Calculations on NaCl-type CaO with 1 Zn substituted for Ca per 16 formula units (all stresses zero, Im-3m, pseudo-cubic a ≤ b ≤ c) with DFT-PBEsol (remark: not checked against measurements; functionals give different space groups) yield a cell length a of 4.735 Å, a lattice parameter b of 4.735 Å, a cell parameter along the c axis of 4.735 Å and a cell volume per formula unit of 26.54 Å^3.

Calculations on the reaction O-H* + Si2Cl6 → O-Si(SiCl3)Cl2* + HCl (first ligand exchange; SiCl3 = trichlorosilyl) on dried amorphous SiO2, with strained, exposed Si and 1.4 free OH per nm² (computational cell spanning 1.45 nm^2) with transition-state theory on HSE06-D3(BJ)//r2SCAN+rVV10 with a ωB97M-V cluster correction (remark: r2SCAN+rVV10 missed its lab check on barriers; may bind too strongly, as part of the slab is held; one patch of a glass that a learned potential made) yield a log10(k/s⁻¹) from the adsorbed state at 100 °C of -1.3, a log10(k/s⁻¹) from the adsorbed state at 200 °C of 1.3, a log10(k/s⁻¹) from the adsorbed state at 300 °C of 3.0 and a log10(k/s⁻¹) from the adsorbed state at 400 °C of 4.2.

With ωB97M-V//ωB97X-D3(BJ), we obtain for the gas-phase abstraction SiBr4 + GeH3 → SiBr3 + GeH3Br a ratio of the Eckart tunneling-corrected to the uncorrected rate constant for the highest TS at 100 °C of 1, a ratio of the Eckart tunneling-corrected to the uncorrected rate constant for the highest TS at 200 °C of 1, a ratio of the Eckart tunneling-corrected to the uncorrected rate constant for the highest TS at 300 °C of 1 and a ratio of the Eckart tunneling-corrected to the uncorrected rate constant for the highest TS at 400 °C of 1.

With r2SCAN with semicore states, we obtain for an In atom (bonded to 6 O at 2.08 to 2.54 Å) in In-Ga-Zn oxide (amorphous, 4:1:1 metal atomic ratio) (pristine, quenched model 7) (remark: such values missed their lab check, which had only other elements; a learned potential made the glass) a quadrupole coupling constant C_Q of ¹¹⁵In of 231 MHz.

Calculations on an O atom (bonded to 2 In, 1 Ga and 1 Zn; 3.42 Å from the defect) at an O vacancy with one H 3.9 Å away (charge +1; as H on metal; the missing O was bonded to 1 In and 3 Zn; the metals nearest to the vacant site are Zn at 2.0 Å, Zn at 2.1 Å, Zn at 2.4 Å, In at 2.5 Å and In at 3.0 Å) in In-Ga-Zn oxide (amorphous, 3:1:1 metal atomic ratio) with LAK on r2SCAN geometries (remark: such values missed their lab check; a learned potential made the glass) yield a ¹⁷O quadrupolar coupling constant C_Q of 2.28 MHz.

Calculations on C$_2$H$_4$ adsorbed on CO-precovered Ir(211) with 4.4 CO per nm² (periodic surface cell of 1.82 square nanometres) with rev-vdW-DF2 yield a closest C(ads)–Ir(surf) contact of 2.12 Å, a d(C–H) in the adsorbate of 1.10 Å and a C-C bond length of the adsorbed species of 1.47 Å.

Calculations on the $\mathrm{Be_{Si}}$-$\mathrm{B_{Si}}$ complex in 4H-carborundum (4H polytype, charge -1, C1 symmetry, local vibrational mode: the 3rd highest of 3, mostly of atoms other than the defect's B and Be, in a phonon gap) with DFT (r2SCAN) yield a fraction of the mode's kinetic energy on a C atom 1.80 Å from the defect's Be atom (larger fraction of 2 such atoms) of 0.32, a mode KE fraction on one C (1.79 Å from defect Be) of 0.14, a fraction of the mode's kinetic energy on a C atom 1.80 Å from the defect's Be atom (smaller fraction of 2 such atoms) of 0.14 and a kinetic energy distribution (KED) fraction for the Be atom in the defect of 0.03.

Calculations on gaseous CoH (name: cobalt monohydride) with binary-encounter-Bethe (BEB) theory on Hartree-Fock orbitals with an ωB97M-V threshold (remark: not checked against measurements; Hartree-Fock's electronic state differs from DFT's, so it's rougher) yield a peak total electron-impact ionisation cross-section of 4.49 Å².